Simulation summary

compound & space group & case & method & remark & result \\
\hline
Gd₄LuO₁₂Sc₃ & P1̄ & - & PBE & - & E_f -3.47 eV atom⁻¹ \\
SnC (tin carbide) & P3m1 & (112̄0) surface plane, 3.5 Å slab & PBEsol & - & calculated E_g (direct) 0.198 eV \\
NbO₅V & Cm & (010) surface plane, 9.3 Å slab & RPBE & doubtful: it includes the strain energy of another functional's geometry & surface energy 0.42 J m-2 \\
TiVMnFe & P4mm & (110) surface, 6.1 Å film & PBE & doubtful & density of electronic states g(E) within roughly 0.2 eV on either side of the Fermi level 1.286 states/eV per atom \\